DFT results

compound; space group; case; functional; remark; result
Si2N2O; Cmc21; N on O's site next to interstitial H, charge +1, spin 1/2, about Cs symmetry, nucleus: N with 3 Si at 1.70 to 1.74 Å, 2.7 Å from the atom with the most spin, mean of 2 alike; HSE; -; "¹⁴N A-tensor eigenvalue of smallest magnitude 1.37 MHz; intermediate-magnitude principal value of the ¹⁴N hyperfine tensor 1.46 MHz; largest-magnitude principal value of the ¹⁴N hyperfine tensor 21.9 MHz; core polarisation term of the ¹⁴N isotropic HFCC -6.67 MHz"
gas-phase reaction AlH2(OiPr) → AlH2(OH) + propene; -; -; ωB97M-V//PBE0-D3(BJ); not checked against measurements; "one-step activation enthalpy at 298 K 259.0 kJ mol⁻¹; Gibbs free energy of activation at 298 K and 1 bar (one step) 256 kJ mol⁻¹; Gibbs free energy of activation at 500 K and 1 bar (one step) 253 kJ mol⁻¹; Gibbs free energy of activation at 700 K and 1 bar (one step) 251 kJ mol⁻¹"
amorphous In-Ga-Zn oxide (In:Ga:Zn = 4:1:1); -; In atom (bonded to 5 O at 2.05 to 2.19 Å) (the lower in coupling of 2 such), defect-free, quenched sample 4; HSE06 on r²SCAN geometries; "such values missed their lab check, which had only other elements; a learned potential made the glass"; QCC C_Q for In-115 -200 MHz
the reaction Si2H6* → 2 SiH3* on Si-terminated NbSi2(10-12); -; -; optB88-vdW//rev-vdW-DF2; "the same calculation in rev-vdW-DF2 missed its lab check; it probably has a faster way to split; the saddle is mainly another motion than the bond's breaking"; "activation barrier relative to the adsorbed reactant 0.29 eV; transition-state energy referenced to the vapour-phase reactant -0.53 eV"
ordered Mg₀.₇₅Hg₀.₂₅; R32; relaxed using the r2SCAN functional; HSE06 + Boltzmann transport with a constant relaxation time; "the same calculation in r2SCAN missed its lab check on Hall coefficients for a constant mean free path; the mean Hall coefficient's sign depends on the scattering that is assumed"; "ordinary R_H (B ∥ a, B → 0, 295 K) -0.424 ×10⁻¹⁰ m³/C; ordinary weak-field Hall coefficient at 295 K with the field along the c axis (negative for electron-like carriers) 1.98 ×10⁻¹⁰ m³/C; orientation-averaged normal Hall coefficient at 295 K (low field, negative for n-type conduction) 0.379 ×10⁻¹⁰ m³/C"
Mo(cyclo[C(CHCH3)CHCHCHCHCH])(PhEt) adsorbed on Mo(111); -; PhEt: ethylbenzene; rev-vdW-DF2; -; "net charge of the adsorbed species by Bader analysis -1.97 e; work function shift on adsorption at 1 adsorbate per 1.55 nm² -0.79 eV; wavenumber of the stiffest harmonic adsorbate mode 3091 cm^-1"
gas-phase reaction SiMe(OMe)3 + H2O → SiMe(OH)(OMe)2 + MeOH; -; -; PBE0-D3(BJ); "not checked against measurements; the barrier from the reactants' complex may be much higher"; "Δ‡H (one step, 298 K, from separated reactants) 88.7 kJ mol⁻¹; entropy of activation at 298 K and 1 bar (elementary step, from separated reactants) -177 J/(mol K)"
the reaction Ti(NH)I* → TiNI* + H* on N/Ti-terminated TiN(100); -; -; harmonic transition-state theory on r²SCAN+rVV10//rev-vdW-DF2; "the same calculation in rev-vdW-DF2 missed its lab check on barriers; the barrier may be too low, as DFT didn't follow the whole path"; "log10 of the forward rate constant in s⁻¹ at 200 °C 3.2; log10 of the forward rate constant in s⁻¹ at 300 °C 4.8; log10 of the forward rate constant in s⁻¹ at 400 °C 5.9; lg(k_rev/s⁻¹) at 300 °C, site-normalised, unit coverages 10.8"